First-principles data

formula & case & functional & remark & ⁶¹Ni principal hyperfine coupling constant of smallest magnitude [MHz] & intermediate-magnitude principal value of the ⁶¹Ni hyperfine tensor [MHz] & principal component of A(⁶¹Ni) with the largest absolute value [MHz] & core-polarisation contribution to a$_{iso}$(⁶¹Ni) [MHz] \\
\hline
tetragonal SrTiO$_3$ & nickel on the titanium site, charge -1, spin 1/2, about C1 symmetry, nucleus: Ni with 6 O at 1.90 to 2.06 Å, part of the defect and with the most spin & HSE06 & transition-metal guests' couplings missed their lab check; much of the isotropic part may be the PAW potential's error; some of the distortion may be the host's own; the orbital term is left out, and may be large & -93.8 & 117 & 128 & 94.4 \\